Formula  Functional  Remark  Result
Cmcm Pd3S(001) on F-43m GaP(110)  r2SCAN+rVV10  this method failed a lab check: work of separation  work of separation 1.55 J/m²
film of InSe (0001) [P6₃/mmc] on In₆S₇ (101) [P2₁/m]  r2SCAN+rVV10  -  work of separation 0.213 J/m²; shortest distance across 3.16 Å; interface dipole -0.379 eV
P21/c La2Si2O7(001) on Pnma AlO2H(100)  r2SCAN+rVV10  -  work of separation 0.690 J/m²; shortest distance across 1.91 Å; interface dipole 1.58 eV
film of TbN (100) [Fm3̄m] on AgAlTe₂ (110) [I4̄2d]  r2SCAN+rVV10  -  work of separation 0.702 J/m²; shortest distance across 1.85 Å; interface dipole -1.84 eV
P63/mmc Zr3Al3C5(0001) on P63mc ZnO(0001)B, fit 2  r2SCAN+rVV10  this method failed a lab check: work of separation  work of separation 4.42 J/m²
film of Ta₂C (011̄1) [P3̄m1] on BaSnO₃ (100) [Pm3̄m]  r2SCAN+rVV10  this method failed a lab check: work of separation  work of separation 2.78 J/m²
P63/mmc Ti(10-11) on R3m MoS2(0001)  r2SCAN+rVV10  this method failed a lab check: work of separation  work of separation 2.65 J/m²
Ta (110) on top of TiO₂ (110) (brookite type)  r2SCAN+rVV10  this method failed a lab check: a work of adhesion's change between two substrates  work of separation 2.61 J/m²; work of adhesion (at most twice the metal's surface energy) 2.61 J/m²; contact angle 95.0 degrees
film of TiAl₃ (112) [I4/mmm] on AlN (112̄0) [P6₃mc]  r2SCAN+rVV10  this method failed a lab check: work of separation  work of separation 2.41 J/m²
film of Ti (0001) [P6₃/mmc] on RbCl (100) [Fm3̄m]  r2SCAN+rVV10  this method failed a lab check: work of separation  work of separation 0.505 J/m²
film of IrO₂ (101) [P4₂/mnm] on Tb (101̄0) [P6₃/mmc], lattice match 3  r2SCAN+rVV10  -  work of separation 5.84 J/m²; shortest distance across 2.13 Å; contact potential 1.97 eV
film of SrTa₂O₆ (100) [Pnma] on LaAlO₃ (101̄4) [R3̄c]  r2SCAN+rVV10  -  work of separation 3.14 J/m²; shortest distance across 1.93 Å; interface dipole -0.705 eV